DFT results

Formula & Case & Method & Remark & Adsorption energy (negative if bound) [eV] \\
\hline
adsorbed MoCl$_{5}$ on Mo(110) with preadsorbed C$_{2}$H$_{5}$ at 3.6 per nm² & cell cross-section 1.12 nm^2 & r²SCAN+rVV10//rev-vdW-DF2 & the same calculation in rev-vdW-DF2 missed its lab check on clean surfaces; the layer rearranges into a higher form than its reference, and a lower one may exist; it may split as it lands & -6.20 \\
H$_{2}$S/α-cristobalite SiO$_{2}$(101) with 4.9 F nm⁻² & coverage 0.61 × 10¹⁴ cm⁻², molecular state & RPA+rSE@PBEsol//r²SCAN+rVV10 & not checked against measurements & -0.22 \\
AlMe2Cl adsorbed on Si(111) with one F on each top Si atom & coverage 0.87 × 10¹⁴ cm⁻², molecular state & RPBE-D3//r²SCAN+rVV10 & not checked against measurements; an idealized termination; counts from the monomer, though the vapour can be largely dimers; at best metastable, as a reacted form is lower in r2SCAN+rVV10 & -0.24 \\
NH-adsorbed hydroxylated m-HfO$_{2}$ (-111) surface, 2.3 bridging and 2.3 terminal OH groups/nm² & coverage 0.76 × 10¹⁴ cm⁻², molecular state & rev-vdW-DF2//r²SCAN+rVV10 & not checked against measurements & -2.23 \\
TiF4 adsorbed on hydroxylated α-Al2O3(0001), with 15.3 bridging OH per nm² & coverage 0.73 per nm², intact & r²SCAN+rVV10 & not checked against measurements & -1.26 \\
BF3 adsorbed on β-Si3N4(0001) with 6.0 OH and 6.0 NH per nm² & coverage 0.67 per nm², intact & RPBE-D3//r²SCAN+rVV10 & not checked against measurements; the surface is metastable, as it has a lower form; a bond of the surface opens & -0.49 \\
SiH$_{2}$ precursor or gas species adsorbed on hydroxylated anatase TiO$_{2}$(001), terminal OH site density 4.7/nm² & coverage 0.78 × 10¹⁴ cm⁻², molecular state & RPBE-D3//r²SCAN+rVV10 & not checked against measurements; the gap nearly closes, so it's sensitive to the cell and method; the real surface's reconstruction is left out; a bond of the surface opens & -3.79 \\